First-principles data

In5Bi3 (I4/mcm)
functional: DFT (PBEsol)
density: 8.93 g/cm³
energy above competing phases: 28 meV/atom
states at Fermi level: 0.51 per eV per atom

Ba3Fe3Ge2NbO14 (P321)
functional: r²SCAN+U
density: 5.02 g/cm³
energy above competing phases: 6 meV/atom

CuGeAsS (#29)
functional: r2SCAN meta-GGA
density: 5.03 g/cm³
energy above competing phases: 21 meV/atom
cohesive energy: 3.64 eV/atom

Zr3BiO (Cmcm)
functional: r2SCAN meta-GGA
density: 8.77 g/cm³
energy above competing phases: 147 meV/atom
cohesive energy: 5.70 eV/atom
states at Fermi level: 0.88 per eV per atom